Relaxed structures from a DFT study of Ni on Ga's site at the perfect basal screw dislocation in GaN (P63mc)

They can include metastable forms and reference structures, such as a clean host or a free molecule. Learned potentials proposed many of the starting structures, and made any amorphous part.

The defect in the dipole's cell (Ga287N288Ni, charge -2, net moment 1 μB), relaxed in r2SCAN:
576
Lattice="16.6421 -15.5336 1.5917 16.5744 15.5336 -1.592 0 0 12.7345" pbc="T T T"
N 23.268 7.439 -0.708
Ga 10.369 8.073 -0.606
N 12.211 7.441 -0.464
Ga 21.435 8.087 -0.535
N 21.437 10.045 -0.502
Ga 12.216 10.665 -0.459
N 21.418 4.899 -0.448
Ga 12.217 5.496 -0.417
N 17.734 7.464 -0.418
Ga 15.894 8.094 -0.399
N 15.9 10.043 -0.388
Ga 17.737 10.684 -0.393
N 15.897 4.869 -0.326
Ga 17.735 5.512 -0.347
N 17.739 12.634 -0.311
Ga 15.897 13.27 -0.273
N 12.199 2.26 -0.194
N 17.719 2.285 -0.177
Ga 15.89 2.918 -0.169
N 15.914 -0.314 0.118
N 21.408 -0.313 0.083
Ga 17.746 0.336 0.081
Ga 12.236 0.315 0.168
N 3.866 2.276 0.218
Ga 29.744 2.911 0.223
N 17.766 -2.898 0.306
Ga 15.931 -2.265 0.283
N 12.244 -2.921 0.379
Ga 21.49 -2.266 0.397
N 10.427 -0.327 0.37
N 26.016 2.232 0.404
Ga 10.413 -2.273 0.524
N 10.405 -5.504 0.646
Ga 7.608 2.904 0.568
N 7.611 4.85 0.621
Ga 26.042 5.465 0.624
Ga 23.318 -4.843 0.69
N 23.306 -2.905 0.705
Ga 6.702 -4.853 0.927
N 24.211 4.821 0.938
Ga 24.202 8.076 0.862
N 27.027 -5.524 0.979
N 6.691 -2.895 0.96
Ga 24.207 2.837 0.981
Ga 9.442 5.487 0.973
N 9.433 7.433 0.972
Ga 27.044 -2.282 1.14
N 20.497 7.469 1.071
Ga 13.132 8.086 1.137
N 13.141 10.029 1.14
Ga 20.505 10.678 1.107
N 28.885 -2.93 1.247
Ga 4.856 -2.272 1.175
N 9.391 2.244 1.241
N 13.141 4.857 1.197
N 18.659 4.879 1.248
Ga 20.5 5.517 1.153
N 14.973 7.453 1.193
Ga 18.659 8.098 1.166
N 18.664 10.049 1.188
Ga 14.974 10.679 1.208
Ga 6.646 0.35 1.32
N 20.476 2.288 1.312
Ga 14.976 5.504 1.254
N 14.984 12.626 1.305
Ga 18.661 13.269 1.288
N 27.121 -0.351 1.367
N 4.842 -0.32 1.398
N 14.96 2.272 1.437
Ga 13.13 2.911 1.387
Ga 18.651 2.925 1.39
N 32.549 -0.314 1.492
Ga 1.155 0.331 1.501
Ga 28.89 0.317 1.483
N 15.014 -13.257 1.746
N 18.697 -0.304 1.684
Ga 14.99 0.323 1.688
Ga 20.541 0.35 1.668
Ga 18.683 -12.609 1.765
N 13.166 -0.325 1.774
N 28.828 2.269 1.811
Ga 4.797 2.929 1.849
N 18.702 -10.659 1.92
Ga 15.015 -10.03 1.929
N 15.005 -2.91 1.89
Ga 13.17 -2.275 1.943
Ga 18.704 -2.255 1.884
N 13.183 -10.67 1.996
Ga 20.537 -10.017 2.006
N 15.012 -8.078 1.993
Ga 18.7 -7.432 2.01
N 18.703 -5.484 1.992
Ga 15.011 -4.859 1.985
N 20.535 -2.892 1.992
Ga 9.444 0.316 1.953
N 6.591 2.24 2.032
Ga 26.979 2.886 1.985
N 20.537 -8.073 2.101
Ga 13.168 -7.453 2.06
N 13.173 -5.501 2.068
Ga 20.547 -4.841 2.068
N 9.463 -8.101 2.229
Ga 9.473 -4.863 2.249
N 9.463 -2.909 2.158
N 24.462 -0.372 2.23
N 26.995 4.848 2.181
Ga 6.664 5.493 2.204
Ga 24.239 -7.447 2.322
N 24.251 -5.504 2.302
Ga 24.292 -2.246 2.317
N 7.635 -5.495 2.496
Ga 7.641 -2.259 2.541
Ga 23.277 5.476 2.536
N 23.269 7.442 2.473
Ga 26.094 -4.872 2.559
N 10.384 4.846 2.604
Ga 10.365 8.081 2.581
Ga 21.434 8.09 2.648
N 26.111 -2.95 2.684
N 23.206 2.243 2.68
N 21.425 4.884 2.738
N 12.207 7.444 2.721
N 21.437 10.047 2.681
Ga 12.208 10.671 2.727
N 3.924 -2.901 2.767
N 7.689 -0.315 2.756
Ga 10.374 2.905 2.831
Ga 12.215 5.498 2.767
Ga 17.735 5.511 2.835
N 17.733 7.463 2.764
Ga 15.894 8.095 2.785
N 15.9 10.043 2.796
Ga 17.737 10.684 2.79
Ga 29.782 -2.268 2.87
Ga 21.415 2.925 2.873
N 15.896 4.868 2.857
N 17.74 12.634 2.872
Ga 15.898 13.27 2.911
Ga 3.906 0.341 3.04
Ga 26.092 0.273 2.983
N 12.198 2.26 2.988
N 17.715 2.28 3
Ga 15.888 2.917 3.012
N 2.087 -0.314 3.064
N 29.807 -0.323 3.067
Ga 31.618 0.325 3.108
Ga 17.753 0.331 3.245
N 17.766 -13.256 3.336
N 15.919 -0.316 3.289
N 21.448 -0.314 3.312
Ga 15.93 -12.616 3.351
Ga 12.235 0.315 3.351
Ga 23.272 0.34 3.437
N 3.865 2.276 3.402
Ga 29.746 2.909 3.41
N 15.943 -10.665 3.508
Ga 17.776 -10.021 3.516
N 17.766 -2.9 3.481
Ga 15.932 -2.266 3.463
N 21.465 -10.657 3.6
Ga 12.248 -10.042 3.61
N 17.775 -8.073 3.594
Ga 15.935 -7.44 3.584
N 15.936 -5.491 3.579
Ga 17.777 -4.848 3.573
N 12.244 -2.921 3.561
Ga 21.479 -2.263 3.588
N 10.426 -0.327 3.553
N 26.021 2.25 3.578
N 12.242 -8.085 3.659
Ga 21.469 -7.435 3.708
N 21.473 -5.491 3.678
Ga 12.245 -4.87 3.665
Ga 10.413 -2.272 3.707
Ga 10.397 -7.46 3.804
N 10.405 -5.502 3.828
Ga 7.609 2.904 3.752
N 7.611 4.85 3.805
Ga 26.052 5.482 3.808
N 23.304 -8.093 3.891
Ga 23.316 -4.838 3.871
N 23.299 -2.902 3.874
Ga 24.204 8.084 4.043
Ga 6.702 -4.851 4.11
N 6.692 -2.893 4.143
N 24.219 4.862 4.119
N 27.018 -5.513 4.171
Ga 24.215 2.897 4.162
Ga 9.441 5.491 4.157
N 9.429 7.437 4.156
Ga 27.021 -2.265 4.325
Ga 20.495 5.517 4.331
N 20.495 7.47 4.251
Ga 13.13 8.089 4.32
Ga 18.658 8.099 4.348
N 13.139 10.033 4.322
Ga 20.505 10.681 4.29
N 28.864 -2.922 4.435
Ga 4.856 -2.271 4.358
N 9.391 2.244 4.425
N 13.139 4.858 4.38
N 18.653 4.88 4.43
Ga 14.974 5.505 4.436
N 14.971 7.455 4.376
N 18.664 10.05 4.371
Ga 14.972 10.68 4.391
Ga 6.646 0.35 4.504
N 20.455 2.284 4.495
N 14.981 12.627 4.487
Ga 18.662 13.271 4.471
N 4.843 -0.319 4.581
N 27.052 -0.334 4.566
N 14.958 2.271 4.617
Ga 13.129 2.912 4.569
Ga 18.639 2.926 4.571
N 32.555 -0.315 4.676
Ga 1.158 0.332 4.684
Ga 28.846 0.314 4.681
Ga 20.487 0.34 4.843
N 15.015 -13.258 4.931
Ga 18.684 -12.608 4.949
N 18.655 -0.312 4.857
Ga 14.991 0.322 4.864
N 13.166 -0.325 4.954
N 28.826 2.268 4.994
Ga 4.797 2.93 5.033
N 18.701 -10.659 5.103
Ga 15.016 -10.03 5.113
N 15.006 -2.909 5.071
Ga 13.171 -2.274 5.125
Ga 18.693 -2.26 5.066
Ga 9.444 0.315 5.137
N 13.185 -10.671 5.179
Ga 20.537 -10.016 5.19
N 15.012 -8.078 5.176
Ga 13.169 -7.451 5.243
Ga 18.698 -7.434 5.194
N 18.697 -5.489 5.175
Ga 15.012 -4.858 5.168
N 20.519 -2.908 5.169
N 6.591 2.241 5.216
Ga 26.982 2.889 5.162
N 20.537 -8.071 5.285
N 13.173 -5.499 5.251
Ga 20.542 -4.848 5.251
N 9.464 -2.906 5.34
N 24.258 -0.287 5.296
N 9.467 -8.088 5.412
Ga 9.474 -4.859 5.431
N 27 4.855 5.362
Ga 6.664 5.495 5.387
Ga 24.236 -7.438 5.507
N 24.242 -5.493 5.487
Ga 24.236 -2.214 5.488
N 7.636 -5.489 5.678
Ga 26.077 -4.844 5.744
Ga 7.642 -2.259 5.724
Ga 23.268 5.508 5.713
N 23.264 7.467 5.651
N 23.19 2.296 5.833
N 10.384 4.847 5.786
Ga 10.362 8.091 5.761
Ga 21.428 8.098 5.829
N 3.925 -2.899 5.95
N 26.065 -2.906 5.868
N 7.689 -0.315 5.94
N 21.417 4.901 5.919
Ga 12.214 5.501 5.95
N 12.204 7.448 5.904
N 17.732 7.465 5.946
N 21.435 10.053 5.864
Ga 12.206 10.677 5.909
Ga 10.374 2.905 6.014
Ga 21.395 2.942 6.047
N 15.892 4.869 6.039
Ga 17.731 5.514 6.017
Ga 15.893 8.096 5.967
N 15.9 10.044 5.978
Ga 17.737 10.685 5.973
Ga 29.778 -2.264 6.053
N 17.74 12.635 6.054
Ga 15.899 13.272 6.092
N 2.088 -0.313 6.248
N 29.811 -0.32 6.238
Ga 3.908 0.342 6.223
Ga 25.983 0.294 6.201
N 12.199 2.26 6.172
N 17.703 2.282 6.181
Ga 15.88 2.919 6.194
Ga 31.619 0.327 6.286
Ga 17.733 0.332 6.426
N 17.766 -13.255 6.52
Ga 15.93 -12.615 6.536
N 15.902 -0.317 6.471
N 21.355 -0.332 6.456
Ga 12.237 0.314 6.533
Ga 15.929 -2.265 6.647
N 3.866 2.277 6.585
Ga 29.743 2.911 6.594
N 15.943 -10.664 6.692
Ga 17.776 -10.022 6.701
N 12.246 -2.919 6.745
N 17.762 -2.902 6.667
N 10.427 -0.327 6.736
Ga 23.156 0.41 6.669
N 26.004 2.267 6.744
N 21.465 -10.656 6.783
Ga 12.251 -10.039 6.793
N 12.244 -8.082 6.842
N 17.774 -8.074 6.779
Ga 15.934 -7.441 6.768
N 15.934 -5.492 6.763
Ga 12.247 -4.867 6.849
Ga 17.776 -4.848 6.758
Ga 21.45 -2.261 6.769
Ga 21.47 -7.433 6.892
N 21.473 -5.49 6.862
Ga 10.414 -2.272 6.891
Ga 7.609 2.904 6.936
Ga 10.402 -7.45 6.987
N 10.407 -5.494 7.011
N 7.612 4.85 6.988
Ga 26.061 5.501 6.985
N 23.303 -8.091 7.074
Ga 23.31 -4.815 7.055
N 23.281 -2.873 7.058
Ga 24.202 8.08 7.231
N 27.012 -5.499 7.345
Ga 6.702 -4.851 7.295
N 6.692 -2.893 7.326
Ga 24.214 2.971 7.296
N 24.227 4.923 7.279
Ga 9.441 5.492 7.338
N 9.429 7.439 7.335
N 20.493 7.478 7.434
Ga 4.857 -2.272 7.542
Ga 27.017 -2.239 7.509
Ga 20.49 5.525 7.514
Ga 13.131 8.09 7.502
Ga 18.656 8.101 7.532
N 13.14 10.034 7.501
Ga 20.504 10.681 7.475
N 28.861 -2.919 7.615
N 9.392 2.244 7.608
N 13.139 4.858 7.563
N 18.646 4.887 7.612
Ga 14.974 5.506 7.62
N 14.972 7.455 7.559
N 18.662 10.052 7.554
Ga 14.973 10.681 7.573
N 27.08 -0.317 7.716
Ga 6.647 0.35 7.688
N 20.434 2.294 7.666
N 14.984 12.628 7.668
Ga 18.661 13.271 7.654
N 4.843 -0.319 7.765
N 14.957 2.272 7.804
Ga 13.128 2.912 7.754
Ga 18.628 2.931 7.751
N 32.554 -0.313 7.856
Ga 1.157 0.333 7.866
Ga 28.856 0.32 7.85
N 18.622 -0.31 8.035
Ga 20.465 0.34 8.023
N 15.013 -13.256 8.115
Ga 18.684 -12.608 8.133
N 13.165 -0.324 8.14
Ga 14.99 0.322 8.051
N 28.82 2.274 8.177
Ga 4.797 2.93 8.216
N 18.702 -10.658 8.287
Ga 15.015 -10.03 8.297
N 15.006 -2.909 8.257
Ga 13.171 -2.273 8.31
Ga 18.694 -2.254 8.252
N 24.449 -0.283 8.342
Ga 9.446 0.315 8.321
Ga 26.967 2.881 8.342
N 13.184 -10.669 8.364
Ga 20.537 -10.014 8.374
N 15.012 -8.078 8.361
Ga 13.168 -7.451 8.429
Ga 18.697 -7.435 8.378
N 13.173 -5.499 8.436
N 18.695 -5.491 8.36
Ga 15.011 -4.858 8.353
Ga 20.54 -4.849 8.435
N 20.516 -2.916 8.357
N 6.592 2.24 8.4
N 20.537 -8.07 8.469
N 9.464 -2.907 8.525
N 26.99 4.847 8.545
N 9.473 -8.073 8.593
Ga 9.474 -4.861 8.617
Ga 6.665 5.495 8.569
Ga 24.236 -7.433 8.688
N 24.244 -5.488 8.664
Ga 24.248 -2.161 8.679
N 23.265 7.452 8.842
N 7.635 -5.491 8.864
Ga 26.078 -4.835 8.925
Ga 7.642 -2.26 8.909
N 23.23 2.421 8.898
Ga 23.271 5.479 8.907
Ga 10.366 8.083 8.94
N 10.384 4.847 8.969
Ga 21.432 8.091 9.014
N 21.435 10.049 9.048
N 3.925 -2.898 9.134
N 26.077 -2.903 9.054
N 7.69 -0.315 9.124
Ni 22.883 0.484 9.099
N 21.408 4.91 9.101
Ga 12.216 5.499 9.133
N 12.207 7.444 9.086
N 17.732 7.467 9.131
Ga 12.211 10.675 9.089
Ga 29.781 -2.262 9.229
Ga 10.374 2.905 9.198
Ga 21.415 2.941 9.194
N 15.893 4.869 9.223
Ga 17.731 5.516 9.201
Ga 15.893 8.096 9.151
N 15.9 10.045 9.161
Ga 17.737 10.685 9.157
N 17.741 12.635 9.238
Ga 15.899 13.271 9.275
N 2.088 -0.313 9.431
N 29.815 -0.318 9.415
Ga 3.908 0.341 9.407
Ga 25.981 0.305 9.376
N 12.199 2.26 9.357
N 17.706 2.282 9.371
Ga 15.882 2.918 9.38
Ga 31.622 0.328 9.467
Ga 17.732 0.33 9.615
N 17.766 -13.254 9.704
Ga 15.929 -12.615 9.719
N 21.262 -0.366 9.656
N 15.902 -0.317 9.661
Ga 12.238 0.315 9.719
Ga 15.93 -2.265 9.833
N 3.866 2.276 9.768
Ga 29.74 2.912 9.776
N 15.942 -10.664 9.876
Ga 17.776 -10.021 9.885
N 15.935 -5.491 9.948
Ga 17.776 -4.847 9.941
N 12.246 -2.919 9.93
N 17.764 -2.9 9.855
N 10.428 -0.327 9.921
N 26.015 2.25 9.946
N 21.466 -10.656 9.967
Ga 12.245 -10.044 9.978
N 12.242 -8.085 10.027
N 17.774 -8.074 9.964
Ga 15.934 -7.44 9.953
N 21.475 -5.486 10.048
Ga 12.246 -4.868 10.034
Ga 21.464 -2.247 9.953
Ga 21.471 -7.43 10.076
Ga 10.414 -2.273 10.076
Ga 7.609 2.904 10.119
Ga 10.4 -7.453 10.177
N 10.406 -5.497 10.198
Ga 23.315 -4.814 10.231
N 23.301 -2.871 10.244
N 7.612 4.85 10.17
Ga 26.043 5.471 10.174
N 23.304 -8.09 10.255
Ga 24.197 2.851 10.448
Ga 24.201 8.075 10.415
N 27.021 -5.511 10.519
Ga 6.702 -4.853 10.479
N 6.692 -2.894 10.511
N 24.216 4.849 10.484
Ga 9.441 5.49 10.521
N 9.432 7.437 10.518
N 20.494 7.476 10.622
Ga 4.856 -2.272 10.727
Ga 27.03 -2.252 10.686
N 13.141 4.856 10.747
Ga 20.493 5.523 10.695
N 14.973 7.454 10.743
Ga 13.132 8.087 10.685
Ga 18.657 8.1 10.717
N 13.142 10.03 10.684
N 18.662 10.052 10.739
Ga 20.505 10.678 10.659
N 28.874 -2.92 10.795
N 9.391 2.244 10.792
N 18.651 4.886 10.797
Ga 14.976 5.505 10.805
Ga 14.975 10.68 10.757
Ga 18.661 13.269 10.838
N 4.842 -0.32 10.949
N 27.085 -0.324 10.893
Ga 6.646 0.35 10.871
N 20.458 2.298 10.85
Ga 13.131 2.91 10.939
Ga 18.639 2.932 10.932
N 14.988 12.626 10.852
N 32.555 -0.314 11.038
Ga 1.158 0.332 11.05
Ga 28.865 0.32 11.023
N 14.961 2.272 10.991
N 18.626 -0.309 11.243
Ga 14.994 0.322 11.241
Ga 20.447 0.35 11.178
N 15.011 -13.255 11.298
Ga 18.684 -12.608 11.316
N 13.168 -0.324 11.327
N 15.006 -2.908 11.443
Ga 18.697 -2.256 11.437
N 28.821 2.271 11.362
Ga 4.797 2.929 11.4
N 13.182 -10.669 11.548
N 18.702 -10.658 11.471
Ga 15.013 -10.03 11.481
N 15.012 -8.078 11.545
N 18.699 -5.487 11.544
Ga 15.011 -4.858 11.538
Ga 13.171 -2.274 11.495
Ga 9.445 0.315 11.504
Ga 26.966 2.878 11.534
Ga 20.538 -10.015 11.557
Ga 13.168 -7.453 11.612
Ga 18.699 -7.433 11.561
N 13.173 -5.501 11.62
Ga 20.544 -4.845 11.62
N 20.525 -2.905 11.554
N 6.591 2.241 11.583
N 20.537 -8.071 11.652
N 9.463 -2.909 11.709
N 26.99 4.841 11.733
N 9.466 -8.094 11.779
N 24.249 -5.492 11.847
Ga 9.472 -4.862 11.802
N 24.529 -0.42 11.78
Ga 6.665 5.493 11.753
Ga 24.237 -7.439 11.869
Ga 24.298 -2.275 11.883
N 7.635 -5.495 12.048
Ga 26.099 -4.872 12.108
Ga 7.641 -2.26 12.092
Ga 23.281 5.468 12.087
N 26.122 -2.952 12.237
N 23.193 2.31 12.163
N 10.385 4.846 12.153
N 3.924 -2.9 12.318
N 7.689 -0.315 12.308
Ga 29.786 -2.266 12.413
Ga 10.374 2.905 12.381
Ga 21.383 2.955 12.4
Ga 23.112 0.425 12.475
N 2.086 -0.314 12.616
N 29.816 -0.321 12.597
Ga 3.906 0.341 12.591
Ga 26.093 0.268 12.578
Ga 31.624 0.327 12.65
N 17.766 -13.255 12.887
Ga 15.93 -12.614 12.901
N 15.943 -10.664 13.059
Ga 17.776 -10.021 13.068
N 17.776 -8.073 13.147
Ga 15.935 -7.44 13.136
N 15.937 -5.49 13.131
Ga 17.778 -4.846 13.125
N 21.465 -10.657 13.15
Ga 12.243 -10.045 13.162
N 12.24 -8.088 13.211
N 21.474 -5.491 13.232
Ga 12.244 -4.871 13.217
Ga 21.469 -7.435 13.259
N 23.305 -8.092 13.438
Ga 10.395 -7.463 13.358
